DFT results

amorphous InGaZnO₄ with a low mass density of 5.24 g cm⁻³, Ga atom (neighbours O at 1.80, 1.85, 1.86 and 1.87 Å; nearest metal Zn at 2.98 Å; 2.5 Å from the defect) at interstitial H (charge +1; as a hydroxyl; nearest metals Ga at 2.4 Å, Ga at 2.5 Å, Zn at 2.9 Å, Zn at 3.1 Å and Ga at 3.2 Å) / r²SCAN ΔSCF (remark: not checked against measurements; a learned potential made the glass; without the cell's charged background, about 0.2 eV higher per unit of positive charge) / Ga 2p BE shift vs. mean Ga BE of the defect-free film 0.13 eV